DFT results

When a lithium interstitial defect (Li_i) in monoclinic hafnia (total spin moment of 0 μB in the +1 charge state and 1 μB in the 0 charge state) is calculated with HISS + one-dimensional multiphonon theory with HSE06 coupling (remark: one charge is never the lowest (negative U); from an extrapolated curve; near or past the s-wave limit, so it only shows fast capture; such values missed their lab check badly, and real capture can be far faster), the direct multiphonon-emission cross section for conduction-band electron capture at room temperature, q = +1 is 8.1e-14 cm².